At the transition-state theory with Eckart tunneling on ωB97M-V//ωB97X-D3(BJ) level, the gas-phase reaction HfCp2Cl2 + Si(NH2)4 → Hf(NH2)CpCl2 + Si(NH2)3(cyclo[CHCHCHCHCH]) (second reactant: a molecular model of an amino group; surface modeled: silicon nitride) (remark: not checked against measurements; another of the model's groups binds in the highest saddle, which may lie too low) shows a log10 of the high-pressure-limit rate constant (cm³ molecule⁻¹ s⁻¹) at 100 °C of -32.9, a log10 of the high-pressure-limit rate constant (cm³ molecule⁻¹ s⁻¹) at 200 °C of -29.6, a log10 of the high-pressure-limit rate constant (cm³ molecule⁻¹ s⁻¹) at 300 °C of -27.4 and a log10 of the high-pressure-limit rate constant (cm³ molecule⁻¹ s⁻¹) at 400 °C of -25.8.
At the transition-state theory with Eckart tunneling on PBE0-D3(BJ)//ωB97X-D3(BJ) level, the gas-phase ligand-exchange reaction ReF6 + TiCl4 → ReClF5 + TiCl3F (remark: not checked against measurements; strong spin-orbit coupling is left out) shows a log10 of the high-pressure-limit rate constant (cm³ molecule⁻¹ s⁻¹) at 100 °C of -23.5, a log10 of the high-pressure-limit rate constant (cm³ molecule⁻¹ s⁻¹) at 200 °C of -21.7, a log10 of the high-pressure-limit rate constant (cm³ molecule⁻¹ s⁻¹) at 300 °C of -20.6 and a log10 of the high-pressure-limit rate constant (cm³ molecule⁻¹ s⁻¹) at 400 °C of -19.7.
According to transition-state theory with Eckart tunneling on r2SCAN-D4//ωB97X-D3(BJ), the gas-phase ligand-exchange reaction MoI4 + Zn(C2H5)2 → Mo(C2H5)I3 + Zn(C2H5)I (remark: not checked against measurements; overstated, as the saddle lies below the reactants) has a log10 of the high-pressure-limit rate constant (cm³ molecule⁻¹ s⁻¹) at 100 °C of -15.7, a log10 of the high-pressure-limit rate constant (cm³ molecule⁻¹ s⁻¹) at 200 °C of -15.7, a log10 of the high-pressure-limit rate constant (cm³ molecule⁻¹ s⁻¹) at 300 °C of -15.7 and a log10 of the high-pressure-limit rate constant (cm³ molecule⁻¹ s⁻¹) at 400 °C of -15.7.
According to transition-state theory with Eckart tunneling on PBE0-D3(BJ)//ωB97X-D3(BJ), the gas-phase oxidative addition Rh(C2H4)2(acac) + N2H4 → Rh(C2H4)2(acac)(NH2)2 (acac: acetylacetonate) (remark: the same calculation in ωB97M-V missed its lab check on rates; spin-contaminated; may be far slower at low pressure) has a log10 of the high-pressure-limit rate constant (cm³ molecule⁻¹ s⁻¹) at 100 °C of -42.2, a log10 of the high-pressure-limit rate constant (cm³ molecule⁻¹ s⁻¹) at 200 °C of -36.3, a log10 of the high-pressure-limit rate constant (cm³ molecule⁻¹ s⁻¹) at 300 °C of -32.4 and a log10 of the high-pressure-limit rate constant (cm³ molecule⁻¹ s⁻¹) at 400 °C of -29.6.
According to transition-state theory with Eckart tunneling on PW6B95-D3(BJ)//ωB97X-D3(BJ), the gas-phase ligand-exchange reaction GeH3CH2CH3 + Zn(C2H5)2 → GeH2(CH2CH3)2 + ZnH(C2H5) (remark: not checked against measurements) has a log10 of the high-pressure-limit rate constant (cm³ molecule⁻¹ s⁻¹) at 100 °C of -34.8, a log10 of the high-pressure-limit rate constant (cm³ molecule⁻¹ s⁻¹) at 200 °C of -30.8, a log10 of the high-pressure-limit rate constant (cm³ molecule⁻¹ s⁻¹) at 300 °C of -28.2 and a log10 of the high-pressure-limit rate constant (cm³ molecule⁻¹ s⁻¹) at 400 °C of -26.3.
At the transition-state theory with Eckart tunneling on PW6B95-D3(BJ)//ωB97X-D3(BJ) level, the reaction of SiBr4 with PH3 to form PH2SiBr3 and HBr in the gas phase (remark: the same calculation in ωB97M-V missed its lab check on rates) shows a log10 of the high-pressure-limit rate constant (cm³ molecule⁻¹ s⁻¹) at 100 °C of -32.8, a log10 of the high-pressure-limit rate constant (cm³ molecule⁻¹ s⁻¹) at 200 °C of -28.6, a log10 of the high-pressure-limit rate constant (cm³ molecule⁻¹ s⁻¹) at 300 °C of -25.9 and a log10 of the high-pressure-limit rate constant (cm³ molecule⁻¹ s⁻¹) at 400 °C of -24.0.
According to transition-state theory with Eckart tunneling on CCSD(T)//ωB97X-D3(BJ), the reaction of AlH(CH3)2 with CH3CH2OH to form Al(CH3CH2O)(CH3)2 and H2 in the gas phase (remark: the same calculation in ωB97M-V missed its lab check on rates; overstated, as the saddle lies below the reactants) has a log10 of the high-pressure-limit rate constant (cm³ molecule⁻¹ s⁻¹) at 100 °C of -10.7, a log10 of the high-pressure-limit rate constant (cm³ molecule⁻¹ s⁻¹) at 200 °C of -11.6, a log10 of the high-pressure-limit rate constant (cm³ molecule⁻¹ s⁻¹) at 300 °C of -12.1 and a log10 of the high-pressure-limit rate constant (cm³ molecule⁻¹ s⁻¹) at 400 °C of -12.4.
According to transition-state theory with Eckart tunneling on PW6B95-D3(BJ)//ωB97X-D3(BJ), the gas-phase reaction between MoOCl3 and BCl3 yielding the addition product Mo(BCl2O)Cl4 (remark: not checked against measurements; may be far slower at low pressure) has a log10 of the high-pressure-limit rate constant (cm³ molecule⁻¹ s⁻¹) at 100 °C of -16.0, a log10 of the high-pressure-limit rate constant (cm³ molecule⁻¹ s⁻¹) at 200 °C of -15.9, a log10 of the high-pressure-limit rate constant (cm³ molecule⁻¹ s⁻¹) at 300 °C of -15.8 and a log10 of the high-pressure-limit rate constant (cm³ molecule⁻¹ s⁻¹) at 400 °C of -15.7.
At the transition-state theory with Eckart tunneling on r2SCAN-D4//ωB97X-D3(BJ) level, the gas-phase protolysis Ni(CH2CHCH2)Cp + HBr → Ni(CH2CHCH2)Br + CpH (remark: the same calculation in ωB97M-V missed its lab check on rates) shows a log10 of the high-pressure-limit rate constant (cm³ molecule⁻¹ s⁻¹) at 100 °C of -17.3, a log10 of the high-pressure-limit rate constant (cm³ molecule⁻¹ s⁻¹) at 200 °C of -16.5, a log10 of the high-pressure-limit rate constant (cm³ molecule⁻¹ s⁻¹) at 300 °C of -15.9 and a log10 of the high-pressure-limit rate constant (cm³ molecule⁻¹ s⁻¹) at 400 °C of -15.5.
At the transition-state theory with Eckart tunneling on r2SCAN-D4//ωB97X-D3(BJ) level, the reaction of SiHI(CH3)2 with HI to form SiHI2CH3 and CH4 in the gas phase (remark: the same calculation in ωB97M-V missed its lab check on rates) shows a log10 of the high-pressure-limit rate constant (cm³ molecule⁻¹ s⁻¹) at 100 °C of -33.3, a log10 of the high-pressure-limit rate constant (cm³ molecule⁻¹ s⁻¹) at 200 °C of -29.1, a log10 of the high-pressure-limit rate constant (cm³ molecule⁻¹ s⁻¹) at 300 °C of -26.4 and a log10 of the high-pressure-limit rate constant (cm³ molecule⁻¹ s⁻¹) at 400 °C of -24.4.
At the transition-state theory with Eckart tunneling on ωB97M-V//ωB97X-D3(BJ) level, the gas-phase ligand exchange Rh(hfac)(CO)2 + SiH2Cl2 → RhH(CO)2 + SiHCl2OC(CF3)(CHC(CF3)(O)) (hfac: hexafluoroacetylacetonate) (remark: not checked against measurements) shows a log10 of the high-pressure-limit rate constant (cm³ molecule⁻¹ s⁻¹) at 100 °C of -27.2, a log10 of the high-pressure-limit rate constant (cm³ molecule⁻¹ s⁻¹) at 200 °C of -24.8, a log10 of the high-pressure-limit rate constant (cm³ molecule⁻¹ s⁻¹) at 300 °C of -23.3 and a log10 of the high-pressure-limit rate constant (cm³ molecule⁻¹ s⁻¹) at 400 °C of -22.1.
At the transition-state theory with Eckart tunneling on PBE0-D3(BJ)//ωB97X-D3(BJ) level, the gas-phase protolysis Rh(EtCp)(cod) + HI → Rh(cod)I + EtCpH (EtCpH: 1-ethylcyclopentadiene, cod: 1,5-cyclooctadiene) (remark: the same calculation in ωB97M-V missed its lab check on rates) shows a log10 of the high-pressure-limit rate constant (cm³ molecule⁻¹ s⁻¹) at 100 °C of -17.3, a log10 of the high-pressure-limit rate constant (cm³ molecule⁻¹ s⁻¹) at 200 °C of -16.5, a log10 of the high-pressure-limit rate constant (cm³ molecule⁻¹ s⁻¹) at 300 °C of -16.0 and a log10 of the high-pressure-limit rate constant (cm³ molecule⁻¹ s⁻¹) at 400 °C of -15.6.
At the transition-state theory with Eckart tunneling on CCSD(T)//ωB97X-D3(BJ) level, the gas-phase protolysis SiHI2OCH3 + CH3OH → SiI2(OCH3)2 + H2 (remark: the same calculation in ωB97M-V missed its lab check on rates; its basis overbinds saddles with such heavy atoms, so the barrier is probably too low) shows a log10 of the high-pressure-limit rate constant (cm³ molecule⁻¹ s⁻¹) at 100 °C of -30.4, a log10 of the high-pressure-limit rate constant (cm³ molecule⁻¹ s⁻¹) at 200 °C of -27.2, a log10 of the high-pressure-limit rate constant (cm³ molecule⁻¹ s⁻¹) at 300 °C of -25.1 and a log10 of the high-pressure-limit rate constant (cm³ molecule⁻¹ s⁻¹) at 400 °C of -23.6.
According to transition-state theory with Eckart tunneling on PBE0-D3(BJ)//ωB97X-D3(BJ), the gas-phase protolysis Si(CH3)2(OH)2 + H2O → Si(CH3)(OH)3 + CH4 (remark: the same calculation in ωB97M-V missed its lab check on rates) has a log10 of the high-pressure-limit rate constant (cm³ molecule⁻¹ s⁻¹) at 100 °C of -36.6, a log10 of the high-pressure-limit rate constant (cm³ molecule⁻¹ s⁻¹) at 200 °C of -32.1, a log10 of the high-pressure-limit rate constant (cm³ molecule⁻¹ s⁻¹) at 300 °C of -29.0 and a log10 of the high-pressure-limit rate constant (cm³ molecule⁻¹ s⁻¹) at 400 °C of -26.9.
According to transition-state theory with Eckart tunneling on PW6B95-D3(BJ)//ωB97X-D3(BJ), the gas-phase ligand exchange Ir(EtCp)(CO)2 + AlH3 → IrH(CO)2 + AlH2(EtCp) (remark: not checked against measurements; in ωB97M-V at 300 °C it's limited by the products' separation, so only an upper bound; one step's saddle wasn't found in DFT) has a log10 of the high-pressure-limit rate constant (cm³ molecule⁻¹ s⁻¹) at 100 °C of -21.6, a log10 of the high-pressure-limit rate constant (cm³ molecule⁻¹ s⁻¹) at 200 °C of -18.4, a log10 of the high-pressure-limit rate constant (cm³ molecule⁻¹ s⁻¹) at 300 °C of -16.7 and a log10 of the high-pressure-limit rate constant (cm³ molecule⁻¹ s⁻¹) at 400 °C of -16.1.
At the transition-state theory with Eckart tunneling on PBE0-D3(BJ)//ωB97X-D3(BJ) level, the gas-phase abstraction Ti(CH3CH(CH3)O)4 + CH3 → Ti(CH3CH(CH2)O)(CH3CH(CH3)O)3 + CH4 (remark: not checked against measurements) shows a log10 of the high-pressure-limit rate constant (cm³ molecule⁻¹ s⁻¹) at 100 °C of -18.1, a log10 of the high-pressure-limit rate constant (cm³ molecule⁻¹ s⁻¹) at 200 °C of -17.3, a log10 of the high-pressure-limit rate constant (cm³ molecule⁻¹ s⁻¹) at 300 °C of -16.7 and a log10 of the high-pressure-limit rate constant (cm³ molecule⁻¹ s⁻¹) at 400 °C of -16.2.
According to transition-state theory with Eckart tunneling on ωB97M-V//ωB97X-D3(BJ), the reaction of MoO2Br2 with PH3 to form MoO2(PH2)Br and HBr in the gas phase (remark: this method missed its lab check on rates) has a log10 of the high-pressure-limit rate constant (cm³ molecule⁻¹ s⁻¹) at 100 °C of -30.8, a log10 of the high-pressure-limit rate constant (cm³ molecule⁻¹ s⁻¹) at 200 °C of -27.0, a log10 of the high-pressure-limit rate constant (cm³ molecule⁻¹ s⁻¹) at 300 °C of -24.6 and a log10 of the high-pressure-limit rate constant (cm³ molecule⁻¹ s⁻¹) at 400 °C of -22.8.
According to transition-state theory with Eckart tunneling on r2SCAN-D4//ωB97X-D3(BJ), the protolytic cleavage of a ligand from ScCl3 by CH3C(O)OH yielding Sc(CH3C(O)O)Cl2 and HCl in the gas phase (remark: the same calculation in ωB97M-V missed its lab check on rates; in ωB97M-V at 300 °C it's limited by collisions, so only an upper bound; overstated, as the saddle lies below the reactants) has a log10 of the high-pressure-limit rate constant (cm³ molecule⁻¹ s⁻¹) at 100 °C of -9.5, a log10 of the high-pressure-limit rate constant (cm³ molecule⁻¹ s⁻¹) at 200 °C of -9.4, a log10 of the high-pressure-limit rate constant (cm³ molecule⁻¹ s⁻¹) at 300 °C of -9.4 and a log10 of the high-pressure-limit rate constant (cm³ molecule⁻¹ s⁻¹) at 400 °C of -9.4.
According to transition-state theory with Eckart tunneling on PBE0-D3(BJ)//ωB97X-D3(BJ), the gas-phase protolysis TaH2Cp2(OH) + H2O → TaHCp2(OH)2 + H2 (remark: the same calculation in ωB97M-V missed its lab check on rates; part of the path wasn't followed, so the barrier may be higher) has a log10 of the high-pressure-limit rate constant (cm³ molecule⁻¹ s⁻¹) at 100 °C of -26.0, a log10 of the high-pressure-limit rate constant (cm³ molecule⁻¹ s⁻¹) at 200 °C of -23.4, a log10 of the high-pressure-limit rate constant (cm³ molecule⁻¹ s⁻¹) at 300 °C of -21.6 and a log10 of the high-pressure-limit rate constant (cm³ molecule⁻¹ s⁻¹) at 400 °C of -20.3.
At the transition-state theory with Eckart tunneling on ωB97M-V//ωB97X-D3(BJ) level, the reaction of InClI2 with HI to form InI3 and HCl in the gas phase (remark: this method missed its lab check on rates; overstated, as the saddle lies below the reactants) shows a log10 of the high-pressure-limit rate constant (cm³ molecule⁻¹ s⁻¹) at 100 °C of -13.1, a log10 of the high-pressure-limit rate constant (cm³ molecule⁻¹ s⁻¹) at 200 °C of -13.3, a log10 of the high-pressure-limit rate constant (cm³ molecule⁻¹ s⁻¹) at 300 °C of -13.3 and a log10 of the high-pressure-limit rate constant (cm³ molecule⁻¹ s⁻¹) at 400 °C of -13.3.
At the transition-state theory with Eckart tunneling on PBE0-D3(BJ)//ωB97X-D3(BJ) level, the reaction of TaF3I2 with HI to form TaF2I3 and HF in the gas phase (remark: the same calculation in ωB97M-V missed its lab check on rates) shows a log10 of the high-pressure-limit rate constant (cm³ molecule⁻¹ s⁻¹) at 100 °C of -18.6, a log10 of the high-pressure-limit rate constant (cm³ molecule⁻¹ s⁻¹) at 200 °C of -17.6, a log10 of the high-pressure-limit rate constant (cm³ molecule⁻¹ s⁻¹) at 300 °C of -16.9 and a log10 of the high-pressure-limit rate constant (cm³ molecule⁻¹ s⁻¹) at 400 °C of -16.5.
At the transition-state theory with Eckart tunneling on PW6B95-D3(BJ)//ωB97X-D3(BJ) level, the silyl-transfer reaction In(CH3)3 + Si2Cl6 → In(SiCl3)(CH3)2 + SiCl3CH3 in the gas phase (remark: not checked against measurements; a lower saddle may exist) shows a log10 of the high-pressure-limit rate constant (cm³ molecule⁻¹ s⁻¹) at 100 °C of -27.9, a log10 of the high-pressure-limit rate constant (cm³ molecule⁻¹ s⁻¹) at 200 °C of -25.4, a log10 of the high-pressure-limit rate constant (cm³ molecule⁻¹ s⁻¹) at 300 °C of -23.8 and a log10 of the high-pressure-limit rate constant (cm³ molecule⁻¹ s⁻¹) at 400 °C of -22.6.
At the transition-state theory with Eckart tunneling on ωB97M-V//ωB97X-D3(BJ) level, the gas-phase abstraction VCl4 + CH3 → VCl3 + CH3Cl (remark: not checked against measurements) shows a log10 of the high-pressure-limit rate constant (cm³ molecule⁻¹ s⁻¹) at 100 °C of -13.7, a log10 of the high-pressure-limit rate constant (cm³ molecule⁻¹ s⁻¹) at 200 °C of -13.3, a log10 of the high-pressure-limit rate constant (cm³ molecule⁻¹ s⁻¹) at 300 °C of -13.0 and a log10 of the high-pressure-limit rate constant (cm³ molecule⁻¹ s⁻¹) at 400 °C of -12.8.
According to transition-state theory with Eckart tunneling on r2SCAN-D4//ωB97X-D3(BJ), the gas-phase proton-transfer ligand exchange between WO2Cl2 and CH3C(O)OH forming WO2(CH3C(O)O)Cl + HCl (remark: the same calculation in ωB97M-V missed its lab check on rates; a lower saddle may exist) has a log10 of the high-pressure-limit rate constant (cm³ molecule⁻¹ s⁻¹) at 100 °C of -17.9, a log10 of the high-pressure-limit rate constant (cm³ molecule⁻¹ s⁻¹) at 200 °C of -17.3, a log10 of the high-pressure-limit rate constant (cm³ molecule⁻¹ s⁻¹) at 300 °C of -16.8 and a log10 of the high-pressure-limit rate constant (cm³ molecule⁻¹ s⁻¹) at 400 °C of -16.5.
According to transition-state theory with Eckart tunneling on PBE0-D3(BJ)//ωB97X-D3(BJ), the reaction of Ta(CH3)3Cl2 with CH3OH to form Ta(CH3O)(CH3)2Cl2 and CH4 in the gas phase (remark: the same calculation in ωB97M-V missed its lab check on rates) has a log10 of the high-pressure-limit rate constant (cm³ molecule⁻¹ s⁻¹) at 100 °C of -18.9, a log10 of the high-pressure-limit rate constant (cm³ molecule⁻¹ s⁻¹) at 200 °C of -18.1, a log10 of the high-pressure-limit rate constant (cm³ molecule⁻¹ s⁻¹) at 300 °C of -17.5 and a log10 of the high-pressure-limit rate constant (cm³ molecule⁻¹ s⁻¹) at 400 °C of -17.0.
According to transition-state theory with Eckart tunneling on ωB97M-V//ωB97X-D3(BJ), the gas-phase protolysis Hf(NH2)Cl3 + NH3 → Hf(NH2)2Cl2 + HCl (remark: this method missed its lab check on rates) has a log10 of the high-pressure-limit rate constant (cm³ molecule⁻¹ s⁻¹) at 100 °C of -24.5, a log10 of the high-pressure-limit rate constant (cm³ molecule⁻¹ s⁻¹) at 200 °C of -22.1, a log10 of the high-pressure-limit rate constant (cm³ molecule⁻¹ s⁻¹) at 300 °C of -20.5 and a log10 of the high-pressure-limit rate constant (cm³ molecule⁻¹ s⁻¹) at 400 °C of -19.4.
At the transition-state theory with Eckart tunneling on PBE0-D3(BJ)//ωB97X-D3(BJ) level, the gas-phase ligand exchange MoHCp(CO)3 + AlCl3 → MoCpCl(CO)3 + AlHCl2 (remark: not checked against measurements) shows a log10 of the high-pressure-limit rate constant (cm³ molecule⁻¹ s⁻¹) at 100 °C of -25.5, a log10 of the high-pressure-limit rate constant (cm³ molecule⁻¹ s⁻¹) at 200 °C of -23.0, a log10 of the high-pressure-limit rate constant (cm³ molecule⁻¹ s⁻¹) at 300 °C of -21.5 and a log10 of the high-pressure-limit rate constant (cm³ molecule⁻¹ s⁻¹) at 400 °C of -20.5.
At the transition-state theory with Eckart tunneling on r2SCAN-D4//ωB97X-D3(BJ) level, the gas-phase ligand exchange Rh(hfac)(CO)2 + SiH(CH3)3 → RhH(CO)2 + Si(CH3)3(OC(CF3)(CHC(CF3)(O))) (hfac: hexafluoroacetylacetonate) (remark: not checked against measurements) shows a log10 of the high-pressure-limit rate constant (cm³ molecule⁻¹ s⁻¹) at 100 °C of -29.5, a log10 of the high-pressure-limit rate constant (cm³ molecule⁻¹ s⁻¹) at 200 °C of -26.5, a log10 of the high-pressure-limit rate constant (cm³ molecule⁻¹ s⁻¹) at 300 °C of -24.5 and a log10 of the high-pressure-limit rate constant (cm³ molecule⁻¹ s⁻¹) at 400 °C of -23.2.
According to transition-state theory with Eckart tunneling on PBE0-D3(BJ)//ωB97X-D3(BJ), gas-phase CH4 activation by Co(CH2CHCH2)(CO)2 through oxidative addition to yield CoH(CH2CHCH2)(CH3)(CO)2 (remark: the same calculation in ωB97M-V missed its lab check on rates; may be far slower at low pressure) has a log10 of the high-pressure-limit rate constant (cm³ molecule⁻¹ s⁻¹) at 100 °C of -31.4, a log10 of the high-pressure-limit rate constant (cm³ molecule⁻¹ s⁻¹) at 200 °C of -27.6, a log10 of the high-pressure-limit rate constant (cm³ molecule⁻¹ s⁻¹) at 300 °C of -25.0 and a log10 of the high-pressure-limit rate constant (cm³ molecule⁻¹ s⁻¹) at 400 °C of -23.2.
At the transition-state theory with Eckart tunneling on PBE0-D3(BJ)//ωB97X-D3(BJ) level, the reaction of SiH2ClOCH3 with CH3OH to form SiH2(OCH3)2 and HCl in the gas phase (remark: the same calculation in ωB97M-V missed its lab check on rates; part of the path wasn't followed, so the barrier may be higher) shows a log10 of the high-pressure-limit rate constant (cm³ molecule⁻¹ s⁻¹) at 100 °C of -21.4, a log10 of the high-pressure-limit rate constant (cm³ molecule⁻¹ s⁻¹) at 200 °C of -20.0, a log10 of the high-pressure-limit rate constant (cm³ molecule⁻¹ s⁻¹) at 300 °C of -19.1 and a log10 of the high-pressure-limit rate constant (cm³ molecule⁻¹ s⁻¹) at 400 °C of -18.4.
According to transition-state theory with Eckart tunneling on r2SCAN-D4//ωB97X-D3(BJ), the protolysis of CpRh(C2H4)2 by PH3 in the gas phase, giving Rh(C2H4)2(PH2) and cyclopentadiene (remark: the same calculation in ωB97M-V missed its lab check on rates) has a log10 of the high-pressure-limit rate constant (cm³ molecule⁻¹ s⁻¹) at 100 °C of -29.6, a log10 of the high-pressure-limit rate constant (cm³ molecule⁻¹ s⁻¹) at 200 °C of -26.3, a log10 of the high-pressure-limit rate constant (cm³ molecule⁻¹ s⁻¹) at 300 °C of -24.1 and a log10 of the high-pressure-limit rate constant (cm³ molecule⁻¹ s⁻¹) at 400 °C of -22.5.
According to transition-state theory with Eckart tunneling on PBE0-D3(BJ)//ωB97X-D3(BJ), the gas-phase abstraction by CH3 from Rh(N,N'-dimethylacetamidinate)(CO)2, giving Rh(CH3NC(CH3)NCH2)(CO)2 + CH4 (Me-amd: N,N'-dimethylacetamidinate) (remark: not checked against measurements) has a log10 of the high-pressure-limit rate constant (cm³ molecule⁻¹ s⁻¹) at 100 °C of -15.0, a log10 of the high-pressure-limit rate constant (cm³ molecule⁻¹ s⁻¹) at 200 °C of -14.7, a log10 of the high-pressure-limit rate constant (cm³ molecule⁻¹ s⁻¹) at 300 °C of -14.4 and a log10 of the high-pressure-limit rate constant (cm³ molecule⁻¹ s⁻¹) at 400 °C of -14.2.